Calculated properties

r2SCAN predicts that Fe on Si's site in 3C-SiC (space group F-43m) (charge +2, 2 unpaired electrons) has a distance from Fe to C (the 4 nearest C) of 1.89 Å and a stretching force constant between Fe and C (the 4 nearest C) of 9.2 eV/Å².